1. InGa3S6 (R3): HSE06 calculated widest gap near the Fermi level 1.274 eV, calculated gap between filled and empty levels 1.274 eV